First-principles data

PET-OMat-S (machine-learned potential) gives the neutral point defect Va$_\text{Cd}$ (site 3 of 6) in Cd$_3$SSe$_2$ in P3m1, #156 (36-atom supercell, referenced to the pure elements) a formation energy of 3.54 eV.